DFT results

crystal  system  theory  remark  result
gaseous (CH3)2NCH2CH2CH  -  ωB97M-V//ωB97X-D3(BJ)  not checked against measurements; a ground state's spin is unsure  adiabatic electron affinity 0.66 eV
gaseous BCl(acac)  name: (acetylacetonato)chloroboron  ωB97M-V//ωB97X-D3(BJ)  not checked against measurements  adiabatic electron affinity 0.30 eV
gaseous RhBr4  name: rhodium tetrabromide  PBE0-D3(BJ)//ωB97X-D3(BJ)  not checked against measurements; a ground state's spin is unsure  adiabatic electron affinity 4.40 eV; anion vertical detachment energy 4.69 eV
gaseous Hf(NH2)(NMe2)  name: amido(dimethylamido)hafnium  CCSD(T)//ωB97X-D3(BJ)  not checked against measurements; more diffuse functions might bind the anion more  adiabatic electron affinity 0.05 eV; anion vertical detachment energy 0.12 eV
gaseous MoCl(NMe2)  name: chloro(dimethylamido)molybdenum  CCSD(T)//ωB97X-D3(BJ)  not checked against measurements; a ground state's spin is unsure  adiabatic electron affinity 1.07 eV; anion vertical detachment energy 1.39 eV
gaseous Mo(NtBu)2(OH)2  name: bis(tert-butylimido)dihydroxomolybdenum  B2GP-PLYP-D3(BJ)//ωB97X-D3(BJ)  not checked against measurements  adiabatic electron affinity 0.44 eV; anion vertical detachment energy 1.48 eV
gaseous SiPhF3  name: trifluoro(phenyl)silane  PBE0-D3(BJ)//ωB97X-D3(BJ)  not checked against measurements; the ion is at best metastable; a dipole-bound anion wouldn't show in this basis  adiabatic electron affinity 0.06 eV
gaseous Hf(NH2)2  name: diamidohafnium  B2GP-PLYP-D3(BJ)//ωB97X-D3(BJ)  not checked against measurements; the spin-orbit correction may lower a closed shell slightly too much; more diffuse functions might bind the anion more  adiabatic electron affinity 0.08 eV
gaseous TiMe3  name: trimethyltitanium  ωB97M-V//ωB97X-D3(BJ)  not checked against measurements; a ground state's spin is unsure  adiabatic electron affinity 0.52 eV; anion vertical detachment energy 0.82 eV
gaseous CoBr  name: cobalt monobromide  r2SCAN-D4//ωB97X-D3(BJ)  not checked against measurements; a ground state's spin is unsure  adiabatic electron affinity 1.60 eV; anion vertical detachment energy 1.78 eV
gaseous Zn(allyl)Me  name: (allyl)(methyl)zinc  ωB97M-V//ωB97X-D3(BJ)  not checked against measurements; the ion is at best metastable  adiabatic electron affinity -0.29 eV; anion vertical detachment energy 0.35 eV
gaseous GaH3(SMe2)  name: (dimethyl sulfide)trihydridogallium  PBE0-D3(BJ)//ωB97X-D3(BJ)  not checked against measurements; the ion is at best metastable; a dipole-bound anion wouldn't show in this basis  adiabatic electron affinity for forming the anion as weakly bound fragments -0.15 eV